Simulation summary

compound & system & method & In-P bond distance (bond to the leaving group) [Å] & absolute value of the imaginary frequency [cm⁻¹] \\
\hline
fifth transition state in the aqueous oxidation of the In-P bond of In(OH)2(H2O)-PH2 (a cluster model of InP) by H2O2 & 3 further explicit waters, etchant at 1 mol/L, multistep oxidation; at this point: In-P breaks & B3LYP-D4/C-PCM & 3.391 & 65 \\